Calculated properties

Calculations on an atomically thin sheet of Mo$_{2}$SeS$_{3}$ (-0.8% biaxial strain in its plane) with DFT (PBE) yield an electron affinity χ of 4.00 eV.
Calculations on rhombohedral TlGaSeTe (#160) with PBE+D3(BJ) yield a wavenumber of the lowest-lying optical phonon at the Brillouin zone centre (negative if imaginary) of 33.80 cm-1.